First-principles data

Q: What does r²SCAN molecular dynamics give for one impact of a neutral 25 eV Ar atom on bare (-111)-oriented monoclinic HfO2 surface (30° off-normal incidence, trajectory 1.97 Å from O 1.0 Å beneath the top and 0.48 Å from Hf 1.5 Å beneath the top, 0 K substrate) (remark: not checked against measurements; one trajectory, not a mean)?
A: The KE of reflected Ar is 13.33 eV, the reflected Ar energy as a percentage of its incident energy is 53.3 %, the polar emission angle of reflected argon, measured from the target normal is 27 degrees and the deflection angle of the reflected Ar from its incoming direction is 123 degrees.